- [RuO2(C3H3O4)(OH)(H2O)] in aqueous solution, trigonal bipyramidal, triplet, ligand bound by 1 carboxyl O, protonated at carboxyl O; ligand, in any protonation state: malonate: ωB97M-V/SMD//B3LYP-D4 with 12 explicit outer waters net IAO charge on the outer-sphere waters 0.20 e
- AsO3(C2H4NO2)²⁻ ion in water solution, tetrahedral, singlet, ligand bound by 1 amine N; ligand, in any protonation state: glycinate: ωB97M-V/SMD//B3LYP-D4 with 12 explicit outer waters net IAO charge on the outer-sphere waters -0.66 e
- [La(C6H6O7)(H2O)7]⁺ in aqueous solution, capped square antiprismatic, singlet, ligand bound by 2 carboxyl O, protonated at alcohol O and carboxyl O; ligand, in any protonation state: citrate: ωB97M-V/SMD//B3LYP-D4 with 12 explicit outer waters net IAO charge on the outer-sphere waters 0.27 e
- Ba(C2H4O7P2)(H2O)4²⁻ ion in water solution, capped trigonal prismatic, singlet, ligand bound by 3 phosphoryl O, protonated at alcohol O; ligand, in any protonation state: 1-hydroxyethane-1,1-diphosphonate: ωB97M-V/SMD//B3LYP-D4 with 12 explicit outer waters net IAO charge on the outer-sphere waters -0.58 e
- [Cu(H2PO4)2(H2O)]⁻(aq), trigonal planar, singlet, ligand bound by 2 phosphoryl O, protonated at phosphoryl O ×4; ligand, in any protonation state: phosphate: ωB97M-V/SMD//B3LYP-D4 with 12 explicit outer waters net IAO charge on the outer-sphere waters -0.05 e
- aqueous [Co(C3H4N2)2(OH)(H2O)2]⁺, trigonal bipyramidal, quartet, ligand bound by 2 ring N, protonated at ring N ×2; ligand, in any protonation state: imidazole: ωB97M-V/SMD//B3LYP-D4 with 12 explicit outer waters net IAO charge on the outer-sphere waters 0.07 e
- [Sr(SO4)(OH)(H2O)5]⁻(aq), dodecahedral, singlet, ligand bound by 2 sulfuryl O; ligand, in any protonation state: sulfate: ωB97M-V/SMD//B3LYP-D4 with 12 explicit outer waters net IAO charge on the outer-sphere waters -0.27 e
- [TeOCl(OH)2(H2O)]⁻(aq), square-pyramidal coordination, total spin zero: ωB97M-V/SMD//B3LYP-D4 with 12 explicit outer waters net IAO charge on the outer-sphere waters -0.32 e
- Sr(C10H12N2O8)(H2O)3²⁻ ion in water solution, tricapped trigonal prismatic, singlet, ligand bound by 2 amine N and 4 carboxyl O; ligand, in any protonation state: ethylenediaminetetraacetate: ωB97M-V/SMD//B3LYP-D4 with 12 explicit outer waters net IAO charge on the outer-sphere waters -0.50 e